DFT results

With DFT (LDA), we obtain for the (100) surface of Ti3Zn2Ga (space group Cmmm) (5.9 Å film) a WF of 4.06 eV.
With DFT-r2SCAN, we obtain for a sodium substitutional on tantalum (next to 4 N and 2 O) in gamma-TaNO (1 out of 16) a substitutional energy of 7.18 eV.
With DFT-PBEsol, we obtain for a (11-20)-oriented NiAs-type TiSe surface (space group P63/mmc) (10.1 Å slab) an electronic density of states near the Fermi level (within about 0.2 eV) of 0.803 states/eV per atom.
With r2SCAN+SOC, we obtain for Ga substituting for Pt in Mg4Pt2PdAu (space group R-3m) (1 in 8) an electronic density of states near the Fermi level (within about 0.4 eV) of 0.320 states/eV per atom.
With PET-OMat-S+D3(BJ) (machine-learned potential), we obtain for InGaS2Se (space group Cm) (remark: without LO-TO splitting) a highest-frequency Γ mode without LO–TO splitting of 319 1/cm.
With DFT-PBEsol, we obtain for Rh4ScSn7 (space group Amm2) (far pair) an electronic density of states near the Fermi level (within about 0.4 eV) of 0.420 states/eV per atom and a defect pairing energy (negative when pairing is favourable) of 0.111 eV.
With DFT-r2SCAN, we obtain for a bismuth substitutional on phosphorus in Ca5SbP2 (space group Fmmm) (1 out of 8) an electronic density of states near the Fermi level (within about 0.4 eV) of 0.275 states/eV per atom.
With DFT (LDA), we obtain for the (100) surface of SrSeO3 (space group Pnma) (12.5 Å film) an ionization potential (IP) of 5.88 eV.